Calculated properties

BEEF-vdW predicts that Li3Ni7 (C2/m, no. 12) has a magnetic moment per atom of 0.32 μ_B/atom.
LDA (VWN) gives CaMn2Sb2 (P-3m1) (+1% biaxial strain in the (0001) plane) (remark: not the ground state) a magnetic moment per atom of 1.14 μ_B/atom.
BEEF-vdW gives Mn2Mo2Cr3Ru (Pmmm) (remark: doubtful) a magnetic moment per atom of 0.42 μ_B/atom.
r2SCAN-L predicts that MnGe3S2Te2 (R-3m, no. 166) has a magnetic moment per atom of 0.62 μ_B/atom.